Simulation summary

r2SCAN with HSE06's shift predicts that 87ZnO–13Ga2O3 glass (mol%) (remark: a learned potential made the glass) has a n(633 nm) of 1.991.

DFT-HSE06 gives amorphous As59Se33.2Te7.8 (remark: a learned potential made the glass) a calculated band gap excluding tail states of 1.86 eV.

DFT-r2SCAN predicts that non-crystalline Co55P25Ta20 (remark: a learned potential made the glass) has a density of 10.39 g/cm3, an average number of nearest neighbors per atom of 11.6, a bond length (mean) of 2.562 angstrom and a formation energy per atom (E_form) of -0.307 eV/atom.

r2SCAN with HSE06's shift gives Si48H42N10 glass (density 2.176 g/cm³) (remark: a learned potential made the glass; this method failed a lab check: refractive index) a n(633 nm) of 2.961.